Calculated properties

[r2SCAN] Fe65Si63 (Pm-3m): E_f = -0.27 eV/atom
[HSE06] In5As3Se3 (Cm, no. 8): E_f = -0.47 eV/atom
[DD-RSH-CAM with spin-orbit coupling] AgScSe2 (P-3m1, no. 164): calculated DD-RSH-CAM minimum direct gap minus fundamental gap = 0.87 eV
[r2SCAN] Lu4Ni2PbGe4 (C2/m, no. 12), (201) surface plane, spin-restricted: E_surf = 1.08 J/m²
[r2SCAN] Mo5B3 (I4/mcm, no. 140): bulk modulus B = 310 GPa
[r²SCAN+rVV10] TaCu (P4/nmm, no. 129): E_f = 0.06 eV/atom
[r2SCAN] Ta2Nb3C4 (C2/m), interstitial Be: binding energy of a single interstitial Be atom = -1.22 eV, effective volume of one added beryllium atom = 7.6 Å3, M_tot(host cell + one Be atom) − M_tot(host cell) = 0.00 Bohr magnetons
[HSEsol] Cd8Si8CSb15 (C2, no. 5): V/N = 27.8 Å^3/atom
[r²SCAN+rVV10] Hg2CdTe2Se (Cmc21, no. 36), neutral vacant Se site: M_tot(with vacancy) − M_tot(pristine) = 0.00 Bohr magnetons
[r2SCAN] LiMgVO4 (Cmcm, no. 63): net spin moment = 0.00 μB per atom
[r2SCAN] Ba7LuAl16O32 (P1): V/N = 14.8 Å^3/atom
[r2SCAN] KYMg17 (R3m, no. 160): V/N = 25.1 Å^3/atom